Calculated properties

the gas-phase dissociation WO2Cl2⁻ → WO2Cl + Cl⁻ was studied in ωB97M-V//ωB97X-D3(BJ) (remark: not checked against measurements), where its 0 K dissociation energy equals 3.27 eV.
the gas-phase dissociation Ta(tBu)Cl4⁻ → Ta(tBu)Cl3⁻ (rearranged) + Cl was studied in ωB97M-V//ωB97X-D3(BJ) (remark: not checked against measurements), where its 0 K dissociation energy equals 4.49 eV.
the gas-phase dissociation Ru(PMe3)⁻ → Ru⁻ + PMe3 was studied in ωB97M-V//ωB97X-D3(BJ) (remark: not checked against measurements; unsure, as CCSD(T) disagrees; spin-contaminated; an atom's spin-orbit lowering may be too small), where its 0 K dissociation energy equals 0.90 eV.
Within ωB97M-V//ωB97X-D3(BJ), the gas-phase dissociation MoO2Cl(NEt2)⁻ → MoO2(NEt2)⁻ + Cl (remark: not checked against measurements; far from the other functionals) is found to have a 0 K dissociation energy of 4.43 eV.
the gas-phase dissociation Co(EtCp)H⁺ (rearranged) → CoH + EtCp⁺ was studied in ωB97M-V//ωB97X-D3(BJ) (remark: not checked against measurements; a ground state's spin is unsure), where its 0 K dissociation energy equals 3.85 eV.
Within ωB97M-V//ωB97X-D3(BJ), the breakup of free Ga(NH2)3⁺ into the NH2⁺ fragment ion and its neutral partner Ga(NH2)2 (remark: not checked against measurements) is found to have a 0 K dissociation energy of 6.13 eV.
Within ωB97M-V//ωB97X-D3(BJ), the gas-phase dissociation AlMe2(OSiMe3)⁺ → AlMe2 + OSiMe3⁺ (rearranged) (remark: not checked against measurements) is found to have a 0 K dissociation energy of 2.93 eV.
the gas-phase dissociation SnCl2(OH2)⁺ → SnCl2⁺ + H2O was studied in ωB97M-V//ωB97X-D3(BJ) (remark: not checked against measurements), where its 0 K dissociation energy equals 1.48 eV.